crystal  space group  method  remark  formation energy [eV per atom]  experiment
AsNa2Tl  P21/m  DFT-PBEsol  -  -0.3  -
Al6Cu3LiNi2Zr6  P-6  DFT (r2SCAN)  -  -0.5  -
Pt12W  Im-3  DFT-PBEsol  -  -0.1  -
Ta4TiC5  Immm  GAM  doubtful: it includes the strain energy of another functional's geometry  -0.1  -
CoCuPt  P4mm  WC  doubtful: it includes the strain energy of another functional's geometry  0.0  -
Sc4VFe3O12  P-1  hybrid DFT (HSE06)  doubtful: it includes the strain energy of another functional's geometry  -2.8  -
AlAuC2Nb4  P-6m2  WC  doubtful: it includes the strain energy of another functional's geometry  -0.5  -
RhBiS2  R-3m  OFR2  doubtful: it includes the strain energy of another functional's geometry  -0.5  -
Cd4ZnSeTe4  R3m  DFT-PBEsol  -  -0.4  -
Ca2Au3Zn6  P-62m  PET-OMat-S (machine-learned potential)  -  -0.4  -
moganite (silica)  C2/c  MACE-MPA-0 (machine-learned potential)  -  -3.0  SiO2 (phase not stated): formation enthalpy -911 kJ/mol (298 K, crystalline)
B6Sb  R-3m  WC  doubtful: it includes the strain energy of another functional's geometry  0.0  -
Ag4CuRh4  Imm2  DFT-PBEsol  -  0.3  -
HfCo4As2  P42/mnm  DFT-PBEsol  -  -0.4  -
Br3CdClNa2  Amm2  DFT-PBEsol  -  -1.4  -
Al2As3In3Sb2  Imm2  hybrid DFT (HSE06)  -  -0.3  -